{"formula": "C10H20MgO12", "sg": "P-1, No. 2", "case": "pressure: 0.5 GPa", "xc": "DD-r²SCANH", "calculated min. direct gap [eV]": 6.127}
{"formula": "Na4HgP2", "sg": "R-3m, No. 166", "case": "+0.75% [0001] uniaxial strain", "xc": "DFT-PBEsol", "calculated min. direct gap [eV]": 1.023}
{"formula": "ZnH12TeO9", "sg": "R3, No. 146", "xc": "DD-RSH-CAM", "calculated min. direct gap [eV]": 7.617}
{"formula": "Ga3Al5PAs7", "sg": "Pm, No. 6", "xc": "HSEsol", "calculated min. direct gap [eV]": 1.844}